{"formula": "bare ZrN(100)", "case": "etch step *Zr + *NH2 + HBr(g) → *Zr-Br + NH3(g) (HBr turning NH2 into NH3; once the site has reacted with 2 HBr), 1.36 nm² cell", "xc": "rev-vdW-DF2//r2SCAN+rVV10", "remark": "not checked against measurements; other bonds change too", "E_rxn, isolated reactants to isolated products [eV]": -1.37}
{"formula": "β2(2×4) reconstruction of otherwise bare GaAs(001)", "case": "reaction PH3(g) + CH3* → PH2* + CH4(g) (exchange with a surface group; the molecule's H atom bonds to the surface group's C atom, and the rest of the molecule stays on the surface) at a surface Ga atom at the trench's edge, neighbouring As site occupied by H, cell area 2.55 nm²", "xc": "transition-state theory on r2SCAN+rVV10", "remark": "not checked against measurements", "log10 of the gas-surface reaction rate in s⁻¹ per free site at a reactant gas pressure of 1 Torr and 400 °C": -2.2, "log10 of the gas-surface reaction rate in s⁻¹ per free site at a reactant gas pressure of 1 Torr and 550 °C": -1.4, "log10 of the gas-surface reaction rate in s⁻¹ per free site at a reactant gas pressure of 1 Torr and 700 °C": -0.8, "common logarithm of the rate constant in s⁻¹ for the adsorbed reactant to cross the barrier at 400 °C": 2.8, "common logarithm of the rate constant in s⁻¹ for the adsorbed reactant to cross the barrier at 550 °C": 4.5, "common logarithm of the rate constant in s⁻¹ for the adsorbed reactant to cross the barrier at 700 °C": 5.7}
{"formula": "In-Ga-Zn oxide (amorphous, 1:3:6 metal atomic ratio)", "case": "without defects", "xc": "LAK ΔSCF on r2SCAN geometries", "remark": "such values missed their lab check; a learned potential made the glass", "mean over 8 quenched samples of the change in the mean EB(O 1s) − EB(Ga 2p) relative to crystalline β-Ga2O3 [eV]": -0.19, "Δ⟨BE(O 1s) − BE(Ga 2p)⟩ vs. crystalline β-Ga2O3, lowest of 8 quenched samples [eV]": -0.27, "sample-minus-crystalline β-Ga2O3 shift in the mean O 1s − Ga 2p binding-energy difference, max over 8 quenched samples [eV]": -0.12, "run-to-run scatter (1σ, 8 melt-quench runs) of the change in average ΔEB(O 1s − Ga 2p) [eV]": 0.05, "Δ⟨BE(O 1s) − BE(In 3d)⟩ vs crystalline In2O3, mean of 8 quenched samples [eV]": 0.23, "change in the average core-level binding-energy difference O 1s minus In 3d from crystalline In2O3, minimum among 8 quenched samples [eV]": 0.05}
{"formula": "C", "sg": "Fd-3m", "case": "B on C's site next to Ge on C's site, charge 0, spin 1/2, about C3v symmetry", "xc": "PBEsol on HSE06 geometries", "spin population summed over all B atoms [electrons]": 0.24, "spin population summed over all C atoms [electrons]": 0.60, "spin population summed over all Ge atoms [electrons]": 0.16}